Computed values

Compound  Symmetry  Functional  Result
C8H10Cl2MnN4O2  C2/c  r²SCAN+rVV10  average volume per atom 10.6 Å^3/atom
wurtzite-derived beryllium silicon nitride  -  r2SCAN  mean Be Bader volume 1.5 Å3; mean Si Bader volume 3.1 Å3; mean N Bader volume 14.4 Å3
Cs3SnSb3 (cesium tin antimonide)  Cm  HSE06  calculated bandgap energy 0.22 eV
Zr3Ni7As4  C2/m  r2SCAN  bare conduction-electron plasma energy E_p 2.08 eV; minimum unscreened plasma energy over polarizations 1.63 eV; position of the lowest plasmon resonance 19.43 eV; solar absorptivity of the opaque material 47 %; visible transmittance T_vis at a film thickness of 10 nm 24 %; hyperbolic bandwidth 0.00 eV